First-principles data

At the r2SCAN+rVV10 level, the (0001) surface of Cs2RbO in P-3m1 shows a surface energy of 0.07 J/m². At the DFT (r2SCAN) level, RbMoBr4 in P21/c shows a bulk modulus of 11 GPa. According to r2SCAN+rVV10, the (130) Sc₃GeTe₂ surface in Immm, orthorhombic has a work function of 3.56 eV. At the DFT (r2SCAN) level, the (101̄) ReOsGaAl₂Si surface in C2, monoclinic shows a work function of 4.56 eV. According to r2SCAN+rVV10, CaY₂Bi₂Te₃ in P4/nmm, tetragonal has a net magnetic moment of 0.00 μB per atom. At the r2SCAN, for the best-conducting or the mean polarisation level, PdAlO₂ in R3̄m, rhombohedral shows a photon energy at which transitions between bands give an ε2 of 1 for the best-conducting or the mean polarisation of 0.54 eV. According to r2SCAN+rVV10, K7Sr2Te3 in P-3m1 has a shear modulus of 3 GPa and a Young's modulus of 7 GPa. At the DFT (r2SCAN) level, SrAl₅Si in P4/mmm, tetragonal shows a ratio of the second-greatest to the greatest of the three principal plasma energies of 1, a share of sunlight that a flat surface absorbs of 23 %, a transmittance of daylight through a film 10 nm thick of 15 %, a plasmonic quality −ε1/ε2 at 300 nm of 2.44, a reflectance at 300 nm of 83 % and a contrast of the reflectance between polarisations at 300 nm of 5 points. At the the Wannier-Mott model (on r2SCAN's masses and permittivity) level, zinc-blende BeSe in F-43m (remark: by the Wannier-Mott model) shows a calculated binding energy of the exciton that the optical gap counts of 0.07 eV. At the DFT (r2SCAN) level, PaC (protactinium monocarbide) in P6₃/mmc, hexagonal shows a formation energy of -0.52 eV per atom. According to r2SCAN+U, YBiNi2O7 in Imma has a net magnetic moment of 0.17 μB per atom. According to DFT (r2SCAN), the (100) surface of Li2Pd5In2 in P4/mmm has a work function of 3.92 eV. At the r2SCAN+rVV10 level, γ-iron oxyhydroxide in Cmc2₁, orthorhombic shows a barrier to sliding of 19.52 meV/Å² and a barrier to sliding, at the harder gap if there are two of 19.52 meV/Å². At the r2SCAN with the gap of HSE06, with independent particles level, Sc3Ni2AuSnSb2 in P3m1 shows a film's extinction coefficient k at 365 nm of 2.38 and a film's refractive index n at 365 nm of 3.30. According to r2SCAN+U, Ba₂NiTeO₆ in Fm3̄m, cubic has a net magnetic moment of 0.00 μB per atom. According to r2SCAN+rVV10, ZnMnS2 in P-4m2 (temperature: 300) (remark: without scattering by spins) has a lattice thermal conductivity in its best direction at 300 K by the Boltzmann equation in r2SCAN of 21.21 W/(m K), a mean lattice thermal conductivity with one isotope of each element at 300 K by the Boltzmann equation in r2SCAN of 21.44 W/(m K), a lattice thermal conductivity along a at 300 K by the Boltzmann equation in r2SCAN of 21.21 W/(m K), a lattice thermal conductivity along b at 300 K by the Boltzmann equation in r2SCAN of 21.21 W/(m K) and a lattice thermal conductivity along c at 300 K by the Boltzmann equation in r2SCAN of 19.11 W/(m K). According to HSE06+D3, AgGe₂P₃ in Cmc2₁, orthorhombic has a calculated least direct gap of 1.66 eV, a density of 4.76 g/cm³ and an energy above competing phases of 56 meV/atom. According to r2SCAN+rVV10, the (001) surface of Ba4PtP2 in I-42d (remark: may be polar) has a surface energy of 0.78 J/m². According to r2SCAN+U, K₅Ni₆O₁₂ in P1, triclinic (remark: the magnetic order is undecided) has a largest atomic moment of 0.93 μB, a magnetisation of 0.03 T and a lead of parallel spins over the best other order of -17 meV per magnetic atom. According to DFT (r2SCAN), the (213̄1) Ba₇HfZr₆O₂₁ surface in R3̄, rhombohedral has a surface energy of 1.18 J/m². According to DFT (r2SCAN), Sr₁₈PdTi₆Ge₂O₃₆ in Fmmm, orthorhombic has an electronic permittivity of 4.56, a lowest optical vibration at Γ of 58 cm⁻¹, a highest vibration at Γ, with the longitudinal shift of 815 cm⁻¹, a static birefringence of 3.75 and a lowest polar vibration of 58 cm⁻¹. According to hybrid DFT (HSE06), Fe3Ru3Al4Si6 in P-4n2 has a calculated band gap of 1.19 eV. According to DFT (r2SCAN), CaY₅P₂S₄ in C2/m, monoclinic has a formation energy of -2.20 eV per atom. According to rev-vdW-DF2, TiNF in Pmmn has a net magnetic moment of 0.00 μB per atom. According to DFT (r2SCAN), NiCuBe₂ in Fm3̄m, cubic has a volume of 9.1 Å³ per atom. According to r2SCAN+U, CuPtF₄ in P1̄, triclinic has a shear modulus of 20 GPa and a Young's modulus of 53 GPa. According to r2SCAN+rVV10, SrCaBr₂F₂ in P4mm, tetragonal has a net magnetic moment of 0.00 μB per atom. According to DFT (r2SCAN), the (110) Nd₂BiO surface in P4/nmm, tetragonal has a surface energy of 0.83 J/m². At the DFT (r2SCAN) level, In2AlO2 in P-3m1 shows a mean ε2 of the transitions between bands from 800 to 2500 nm of 10.1, a mean absorption of a small sphere in water from 700 to 1350 nm of 5.8 μm² per μm³ and a mean absorption of a small sphere in water from 400 to 700 nm of 8.3 μm² per μm³. According to DFT (r2SCAN), Be₄Si₂PN₇ in C2, monoclinic has a reflectance at 58.4 nm by TDDFT of 40.6 %, a reflectance at 30.4 nm by TDDFT of 1.28 %, a depth of absorption at 58.4 nm by TDDFT of 5.4 nm and a depth of absorption at 30.4 nm by TDDFT of 27.0 nm. According to DFT-PBEsol, NiOsTe₄ in P2₁/c, monoclinic has a bulk modulus of 108 GPa. At the r2SCAN+rVV10 level, dimorphite (tetraarsenic trisulfide) shows a bulk modulus of 12 GPa. Experimentally, it has a bulk modulus of 17 GPa (dimorphite, static compression).